Computed values

Within DFT (LDA), Mn6SnGeC2 (P4/mmm) is found to have a largest spin moment on one atom of 1.078 μB.